First-principles data

## GdTl9S6 (space group I4/m)
PBE+U results
a-axis lattice constant: 8.332 Å
c-axis length: 13.76 Å

## MoAlGe (space group P3<sub>2</sub>12, #153), +1.2% (0001) biaxial strain
GGA-PBEsol results
a-axis lattice constant: 4.862 Å
c-axis length: 6.631 Å
calculated density: 7.178 g/cm³
average nearest-neighbour interatomic distance: 2.614 Å
minimum first-shell distance around Ge: 2.612 Å
maximum distance from Ge to its first-shell neighbors: 2.819 Å

## ordered Hf<sub>1.5</sub>Zr<sub>1.5</sub>N<sub>2</sub> (space group C2/m, #12), +3% [001] uniaxial strain
GGA-PBE results
a-axis lattice constant: 15.64 Å
cell parameter along the b axis: 3.230 Å
c-axis length: 5.790 Å
calculated density: 9.895 g/cm³
average nearest-neighbour interatomic distance: 2.280 Å
minimum first-shell distance around Zr: 2.274 Å

## GaB<sub>3</sub>N<sub>3</sub>As (space group Cm, #8), at p = 4 GPa
rev-vdW-DF2 results
a-axis lattice constant: 13.28 Å
cell parameter along the b axis: 2.835 Å
c-axis length: 5.083 Å
calculated density: 4.067 g/cm³
average nearest-neighbour interatomic distance: 1.565 Å
minimum first-shell distance around N: 1.422 Å